Calculated properties

At the RPBE on r²SCAN+rVV10 geometries level, WZ AlN(0001) between (0001)-oriented ruthenium plates with no voltage across them (8 cation planes thick, hcp Ru strained to fit the film, abrupt single-domain model, with 1/3 N added for each outermost cation at its top interface) (remark: not checked against measurements; such voltages were far off in lab checks, mostly with the wrong sign) shows a built-in potential at zero displacement field (top minus bottom electron barrier) of -0.37 V. At the r²SCAN+rVV10 level, the CoSi2(001)/Pca2_1-Hf0.5Zr0.5O2(001)/CoSi2(001) junction in short circuit with Si termination of both electrodes (8 cation planes thick, ordered alloy, fluorite-type CoSi2 strained to fit the film, abrupt single-domain model, polarization counted from cubic fluorite, with 1/2 O removed and 1/2 N added for each outermost cation at its top interface) (remark: not checked against measurements; the electrode is strained by up to 5.1%; such voltages were far off in lab checks, mostly with the wrong sign) shows a built-in potential at zero displacement field (top minus bottom electron barrier) of 0.21 V.